| Crystal | Space group | Case | Theory | Remark | Result |
|---|---|---|---|---|---|
| Mo3AsP2 | R32 | - | LDA | - | calculated band gap 0.00 eV |
| beta-RbCrCl3 | C2/m | - | r2SCAN+rVV10 | not the ground state; doubtful: it includes the strain energy of another functional's geometry | formation energy -1.81 eV/atom |
| Al₃As₈In₅ | R3m, No. 160 | S_As (site 3 of 8), 1/24 substitution | r2SCAN | - | substitutional energy 0.55 eV |
| Pb3CdSn2Se6 | P1 | neutral Se vacancy (next to 2 Cd, 2 Pb and 2 Sn), 24-atom cell, from the pure elements | r2SCAN+rVV10 | - | E_form 2.39 eV |